Within r²SCAN, AuPdNi [No. 129] is found to have a unscreened plasma energy of free electrons of 6.30 eV, a least unscreened plasma energy over polarisations of 5.93 eV, a plasmonic quality −ε1/ε2 at 633 nm of 0.63, a sunlight absorbed by an opaque piece of 28 %, a daylight through a 10 nm film of 25 % and a width of hyperbolic range of 0.00 eV.
In5AgZr2 [No. 55] was studied in r²SCAN, where its unscreened plasma energy of free electrons equals 4.44 eV, its least unscreened plasma energy over polarisations equals 4.28 eV, its lowest plasmon equals 12.89 eV, its sunlight absorbed by an opaque piece equals 44 %, its daylight through a 10 nm film equals 15 % and its width of hyperbolic range equals 0.00 eV.
Within r²SCAN, In5ScSr4 [No. 123] is found to have a unscreened plasma energy of free electrons of 4.43 eV, a least unscreened plasma energy over polarisations of 3.42 eV, a lowest plasmon of 10.57 eV, a plasmonic quality −ε1/ε2 at 633 nm of 0.46, a sunlight absorbed by an opaque piece of 38 % and a daylight through a 10 nm film of 33 %.
Within r²SCAN, Sr2Pt4AuSn3 [P-4m2] is found to have a unscreened plasma energy of free electrons of 4.72 eV, a least unscreened plasma energy over polarisations of 3.53 eV, a lowest plasmon of 11.98 eV, a plasmonic quality −ε1/ε2 at 633 nm of 0.52, a sunlight absorbed by an opaque piece of 37 % and a daylight through a 10 nm film of 37 %.
Within r²SCAN, Mg4PdAu3 [R-3m] is found to have a unscreened plasma energy of free electrons of 7.46 eV, a least unscreened plasma energy over polarisations of 6.73 eV, a lowest plasmon of 13.37 eV, a plasmonic quality −ε1/ε2 at 633 nm of 1.6, a sunlight absorbed by an opaque piece of 17 % and a daylight through a 10 nm film of 27 %.
TaNbB [Cmcm] was studied in r²SCAN, where its unscreened plasma energy of free electrons equals 5.55 eV, its least unscreened plasma energy over polarisations equals 4.33 eV, its lowest plasmon equals 21.65 eV, its sunlight absorbed by an opaque piece equals 45 %, its daylight through a 10 nm film equals 23 % and its width of hyperbolic range equals 0.00 eV.
Within r²SCAN, Nb2Ba3O7 [No. 139] is found to have a unscreened plasma energy of free electrons of 3.30 eV, a least unscreened plasma energy over polarisations of 0.95 eV, a lowest plasmon of 1.96 eV, a width of clear window above plasmon of 2.36 eV, a sunlight absorbed by an opaque piece of 52 % and a daylight through a 10 nm film of 97 %.
PtNiHf2 [No. 38] was studied in r²SCAN, where its unscreened plasma energy of free electrons equals 3.89 eV, its least unscreened plasma energy over polarisations equals 3.52 eV, its lowest plasmon equals 14.92 eV, its plasmonic quality −ε1/ε2 at 633 nm equals 0.13, its sunlight absorbed by an opaque piece equals 42 % and its daylight through a 10 nm film equals 27 %.
Within r²SCAN, VMo2 [Cmcm] is found to have a unscreened plasma energy of free electrons of 6.57 eV, a least unscreened plasma energy over polarisations of 6.00 eV, a lowest plasmon of 11.12 eV, a plasmonic quality −ε1/ε2 at 633 nm of 0.04, a sunlight absorbed by an opaque piece of 34 % and a daylight through a 10 nm film of 14 %.
Ir2Rh2CoCa2B4 [No. 69] was studied in r²SCAN, where its unscreened plasma energy of free electrons equals 3.21 eV, its least unscreened plasma energy over polarisations equals 2.44 eV, its lowest plasmon equals 14.02 eV, its sunlight absorbed by an opaque piece equals 50 %, its daylight through a 10 nm film equals 25 % and its width of hyperbolic range equals 0.00 eV.
Within r²SCAN, In5PdHf [No. 123] is found to have a unscreened plasma energy of free electrons of 4.97 eV, a least unscreened plasma energy over polarisations of 3.81 eV, a lowest plasmon of 12.02 eV, a plasmonic quality −ε1/ε2 at 633 nm of 0.14, a sunlight absorbed by an opaque piece of 35 % and a daylight through a 10 nm film of 17 %.
Within r²SCAN, ZnRhBa2 [No. 11] is found to have a unscreened plasma energy of free electrons of 2.65 eV, a least unscreened plasma energy over polarisations of 2.21 eV, a lowest plasmon of 6.53 eV, a sunlight absorbed by an opaque piece of 49 %, a daylight through a 10 nm film of 31 % and a width of hyperbolic range of 0.00 eV.
Within r²SCAN, Co5Ti4Sc [No. 123] is found to have a unscreened plasma energy of free electrons of 3.93 eV, a least unscreened plasma energy over polarisations of 3.61 eV, a lowest plasmon of 15.45 eV, a sunlight absorbed by an opaque piece of 49 %, a daylight through a 10 nm film of 20 % and a width of hyperbolic range of 0.00 eV.
TaNb4In [C2/m] was studied in r²SCAN, where its unscreened plasma energy of free electrons equals 3.99 eV, its least unscreened plasma energy over polarisations equals 3.12 eV, its lowest plasmon equals 19.72 eV, its plasmonic quality −ε1/ε2 at 633 nm equals 0.06, its sunlight absorbed by an opaque piece equals 37 % and its daylight through a 10 nm film equals 20 %.
InZn16Zr2 [No. 160] was studied in r²SCAN, where its unscreened plasma energy of free electrons equals 3.89 eV, its least unscreened plasma energy over polarisations equals 3.76 eV, its lowest plasmon equals 13.24 eV, its sunlight absorbed by an opaque piece equals 41 %, its daylight through a 10 nm film equals 15 % and its width of hyperbolic range equals 0.00 eV.
cubic Laves phase Ir2Eu was studied in r²SCAN, where its unscreened plasma energy of free electrons equals 3.66 eV, its lowest plasmon equals 12.87 eV, its plasmonic quality −ε1/ε2 at 633 nm equals 0.30, its sunlight absorbed by an opaque piece equals 33 %, its daylight through a 10 nm film equals 14 % and its mean interband ε2 from 800 to 2500 nm equals 52.
Zn11CuSr [No. 12] was studied in r²SCAN, where its unscreened plasma energy of free electrons equals 5.95 eV, its least unscreened plasma energy over polarisations equals 5.29 eV, its lowest plasmon equals 11.77 eV, its plasmonic quality −ε1/ε2 at 633 nm equals 0.68, its sunlight absorbed by an opaque piece equals 24 % and its daylight through a 10 nm film equals 15 %.
Within r²SCAN, RhY2Si3 [No. 194] is found to have a unscreened plasma energy of free electrons of 2.86 eV, a lowest plasmon of 16.16 eV, a sunlight absorbed by an opaque piece of 49 %, a daylight through a 10 nm film of 26 %, a width of hyperbolic range of 0.00 eV and a mean interband ε2 from 800 to 2500 nm of 24.
Within r²SCAN, AuPdNiTi [No. 119] is found to have a unscreened plasma energy of free electrons of 4.12 eV, a least unscreened plasma energy over polarisations of 3.96 eV, a lowest plasmon of 10.78 eV, an interband onset of 0.42 eV, a sunlight absorbed by an opaque piece of 42 % and a daylight through a 10 nm film of 13 %.
CuNi2Y6 [No. 71] was studied in r²SCAN, where its unscreened plasma energy of free electrons equals 1.69 eV, its least unscreened plasma energy over polarisations equals 1.26 eV, its lowest plasmon equals 11.93 eV, its plasmonic quality −ε1/ε2 at 633 nm equals 0.20, its sunlight absorbed by an opaque piece equals 42 % and its daylight through a 10 nm film equals 26 %.
Al2Ag2MgSr [No. 164] was studied in r²SCAN, where its unscreened plasma energy of free electrons equals 5.40 eV, its least unscreened plasma energy over polarisations equals 2.08 eV, its lowest plasmon equals 10.43 eV, its plasmonic quality −ε1/ε2 at 633 nm equals 0.29, its sunlight absorbed by an opaque piece equals 35 % and its daylight through a 10 nm film equals 24 %.
Within r²SCAN, SrPdSn2 [Cmcm] is found to have a unscreened plasma energy of free electrons of 4.42 eV, a least unscreened plasma energy over polarisations of 4.10 eV, a lowest plasmon of 12.32 eV, a sunlight absorbed by an opaque piece of 46 %, a daylight through a 10 nm film of 31 % and a width of hyperbolic range of 0.00 eV.
Pd7Ge2Te [No. 139] was studied in r²SCAN, where its unscreened plasma energy of free electrons equals 4.84 eV, its least unscreened plasma energy over polarisations equals 3.92 eV, its lowest plasmon equals 13.36 eV, its plasmonic quality −ε1/ε2 at 633 nm equals 0.19, its sunlight absorbed by an opaque piece equals 40 % and its daylight through a 10 nm film equals 27 %.
GaZnRhCr [No. 216] was studied in r²SCAN, where its unscreened plasma energy of free electrons equals 5.43 eV, its lowest plasmon equals 18.23 eV, its sunlight absorbed by an opaque piece equals 47 %, its daylight through a 10 nm film equals 29 % and its mean interband ε2 from 800 to 2500 nm equals 15.
InPt2Zr2 [No. 127] was studied in r²SCAN, where its unscreened plasma energy of free electrons equals 4.23 eV, its least unscreened plasma energy over polarisations equals 2.75 eV, its lowest plasmon equals 13.53 eV, its sunlight absorbed by an opaque piece equals 42 %, its daylight through a 10 nm film equals 22 % and its width of hyperbolic range equals 0.00 eV.
ZrCo4Al [F-43m] was studied in r²SCAN, where its unscreened plasma energy of free electrons equals 3.26 eV, its lowest plasmon equals 16.55 eV, its plasmonic quality −ε1/ε2 at 633 nm equals 0.16, its sunlight absorbed by an opaque piece equals 39 %, its daylight through a 10 nm film equals 21 % and its mean interband ε2 from 800 to 2500 nm equals 51.
PdPtAuAl [P4mm] was studied in r²SCAN, where its unscreened plasma energy of free electrons equals 6.91 eV, its least unscreened plasma energy over polarisations equals 6.50 eV, its lowest plasmon equals 22.41 eV, its plasmonic quality −ε1/ε2 at 633 nm equals 0.73, its sunlight absorbed by an opaque piece equals 32 % and its daylight through a 10 nm film equals 34 %.
GaY3N2 [No. 194] was studied in r²SCAN, where its unscreened plasma energy of free electrons equals 3.70 eV, its least unscreened plasma energy over polarisations equals 1.24 eV, its lowest plasmon equals 13.00 eV, its plasmonic quality −ε1/ε2 at 633 nm equals 0.30, its sunlight absorbed by an opaque piece equals 53 % and its daylight through a 10 nm film equals 49 %.
Ni5P2 [No. 72] was studied in r²SCAN, where its unscreened plasma energy of free electrons equals 3.48 eV, its least unscreened plasma energy over polarisations equals 2.96 eV, its lowest plasmon equals 20.79 eV, its plasmonic quality −ε1/ε2 at 633 nm equals 0.23, its sunlight absorbed by an opaque piece equals 42 % and its daylight through a 10 nm film equals 27 %.
Sc4C2BiSb [No. 187] was studied in r²SCAN, where its unscreened plasma energy of free electrons equals 4.39 eV, its least unscreened plasma energy over polarisations equals 1.02 eV, its lowest plasmon equals 14.38 eV, its sunlight absorbed by an opaque piece equals 45 %, its daylight through a 10 nm film equals 31 % and its width of hyperbolic range equals 0.20 eV.
Sn3Ba2 [No. 64] was studied in r²SCAN, where its unscreened plasma energy of free electrons equals 3.14 eV, its least unscreened plasma energy over polarisations equals 1.49 eV, its lowest plasmon equals 10.48 eV, its sunlight absorbed by an opaque piece equals 45 %, its daylight through a 10 nm film equals 27 % and its width of hyperbolic range equals 0.00 eV.
Within r²SCAN, Ti5Ir4In [P4/mmm] is found to have a unscreened plasma energy of free electrons of 3.55 eV, a least unscreened plasma energy over polarisations of 2.43 eV, a lowest plasmon of 12.98 eV, a sunlight absorbed by an opaque piece of 45 %, a daylight through a 10 nm film of 14 % and a width of hyperbolic range of 0.00 eV.